Computed values

We ran derived from HSE06 and from an estimate of the branch point (r²SCAN+rVV10) on Al2SbAs (I-42d) and found that its E$_{BP}$ − E$_{VBM}$ (shifted) is 0.674 eV.
We ran derived from HSE06 and from an estimate of the branch point (r²SCAN+rVV10) on Cd4TeSe3 (Pmm2) and found that its E$_{BP}$ − E$_{VBM}$ (shifted) is 1.204 eV.
When Ba$_2$S$_3$ (No. 109) is calculated with derived from HSE06 and from an estimate of the branch point (r²SCAN), the E$_{BP}$ − E$_{VBM}$ (shifted) is 1.587 eV.
When Ca3AsN (Pnma) is calculated with derived from HSE06 and from an estimate of the branch point (r²SCAN), the E$_{BP}$ − E$_{VBM}$ (shifted) is 0.92 eV.